B3LYP-D4/C-PCM run on second transition state in the aqueous cleavage of the Si-O bond of SiH3-OSiH3 (a cluster model of hydrogen silsesquioxane) by OH⁻, 3 further explicit waters, etchant at 1 mol/L, associative path; at this point: Si-O breaks finished: Si(central)–O(leaving) bond length = 2.209 Å, imaginary-mode frequency ν_i (magnitude) = 113 1/cm
PBEsol + Boltzmann transport with a constant mean free path run on Y2RhSi3 (space group No. 194), r2SCAN structure (remark: the same calculation in r2SCAN missed its lab check) finished: Hall carrier density at 295 K from the absolute value of the average Hall coefficient = 0.809 ×10²² cm⁻³, Hall mobility per nm of mean free path at 295 K = 2.51 cm²/(V s)